* La₂BaO₄ (P3m1, no. 156): r²SCAN+rVV10 shear modulus 29 GPa, Young's modulus 81 GPa
* As₇Cl₃ (P3̄, no. 147): r²SCAN+rVV10 calculated least direct gap 1.45 eV
* NiHfH₃(021) (Cmcm, no. 63): RPBE adsorption energy of CO by RPBE -1.05 eV
* WCoP (Pnma), (012) surface, no spin: r²SCAN+rVV10 work function 4.57 eV